Calculated properties

The (111) surface of YScO3 (yttrium scandate) (Ibca, No. 73) (O-terminated, with 2 O beneath) was studied in r²SCAN, where its calculated Eg,surf equals 3.87 eV.
Within HSE, interstitial S in Ba2TiS4 (Pnma) is found to have a transition level ε(0/2+) measured from the VBM of 0.57 eV, a transition level ε(0/2+) measured down from the CBM of 2.39 eV, a transition level ε(2-/0) measured from the VBM of 2.58 eV and a transition level ε(2-/0) measured down from the CBM of 0.38 eV.
a (001)-oriented ordered SrZr0.25Ti0.75O3 surface (P4/mmm, No. 123) (SrO-terminated, with TiO2, SrO, TiO2, SrO and TiO2 beneath, from the bulk band edges) was studied in r²SCAN, where its ionisation energy equals 3.80 eV.
A fluorine vacancy (VF) in MoErO4F (P21/c, No. 14) was studied in r2SCAN with HSE06 band edges (remark: further charges may be stable), where its number of singly occupied orbitals in the +1 charge state equals 0.00 and its number of singly occupied orbitals in the 0 charge state equals 1.
Tin on the antimony site (SnSb) in MgSb2O4 (P42/mbc, No. 135) was studied in r2SCAN with HSE06 band edges (remark: further charges may be stable), where its number of singly occupied orbitals in the 0 charge state equals 1 and its number of singly occupied orbitals in the -1 charge state equals 0.00.
a (100)-oriented melilite-type Be2Y2GeO7 surface (O-terminated, with Y beneath) was studied in r²SCAN, where its ESS − EV (filled surface states) equals 0.29 eV, its energy of the lowest unoccupied surface state below the CBM equals 0.31 eV and its half the trace of the surface stress tensor (tensile positive) equals -1.7 N/m.
Sr3P4 (Fdd2, No. 43) was studied in r2SCAN+rVV10 with HSE06 band edges, where its p-type Fermi-level pinning energy relative to the valence band maximum equals -0.29 eV and its n-type doping limit below the CBM equals -0.48 eV.
Antisite titanium on the calcium sublattice (TiCa) in Ti3Ca2O8 (C2/m, No. 12) was studied in r2SCAN with HSE06 band edges (remark: further charges may be stable), where its number of singly occupied orbitals in the +3 charge state equals 1, its number of singly occupied orbitals in the +2 charge state equals 0.00 and its number of singly occupied orbitals in the +1 charge state equals 1.
Within r²SCAN, a (114)-oriented Bi2GdO4Cl surface (P4/mmm, No. 123) (BiO2-terminated, with GdCl beneath) is found to have a shift of the outer Bi atoms toward the vacuum, relative to the slab midplane of 0.01 Å and a shift of the outer O atoms toward the vacuum, relative to the slab midplane of -0.11 Å.
Within HSE, the (10-10) surface of LaPO4 (lanthanum phosphate) (P6222, No. 180) (terminated by 2 O, with LaP beneath, from the bulk band edges) is found to have an electron affinity χ of 1.33 eV.
Within r2SCAN with HSE06 band edges, phosphorus on the sulfur site (PS) in gudmundite (FeSbS) (growth conditions most conducive to defect formation) is found to have a formation energy at the VBM for charge state 0 of 0.27 eV and a formation energy at the VBM for charge state -1 of 0.85 eV.
Carbon on the oxygen site adjacent to hafnium on the zirconium site (CO–HfZr) in monoclinic zirconia (P21/c, No. 14) was studied in r²SCAN, where its lowest energy found relative to the nearest-neighbour configuration for defects 3.88 Å apart in charge state -2 equals -0.05 eV, its lowest energy found relative to the nearest-neighbour configuration for defects 4.05 Å apart in charge state -2 equals -0.04 eV, its lowest energy found relative to the nearest-neighbour configuration for defects 4.27 Å apart in charge state -2 equals -0.06 eV, its lowest energy found relative to the nearest-neighbour configuration for defects 4.4 Å apart in charge state -2 equals -0.06 eV, its lowest energy found relative to the nearest-neighbour configuration for defects 4.47 Å apart in charge state -2 equals -0.05 eV and its lowest energy found relative to the nearest-neighbour configuration for defects 4.52 Å apart in charge state -2 equals -0.04 eV.
a (001)-oriented RuNiCa2O6 surface (C2/m, No. 12) (terminated by half a layer of Ni, with O beneath, from the bulk band edges) was studied in HSE, where its ionisation energy equals 5.31 eV.
Within r2SCAN+rVV10 with HSE06 band edges, a silicon vacancy (VSi) in GaAgSiSe4 (I-4, No. 82) (growth conditions most conducive to defect formation) (remark: further charges may be stable) is found to have a defect formation energy with EF halfway between the VBM and CBM of 2.22 eV.
Zinc on the copper site (ZnCu) in CuMgP (Pnma, No. 62) was studied in HSE (remark: further charges may be stable), where its transition level ε(0/1+) measured from the VBM equals 0.49 eV and its transition level ε(0/1+) measured down from the CBM equals 0.00 eV.
a (110)-oriented Au7Rb3 surface (Cmmm, No. 65) (terminated by half a layer of RbAu, with Rb beneath) was studied in r²SCAN, where its half the trace of the surface stress tensor (tensile positive) equals 0.5 N/m.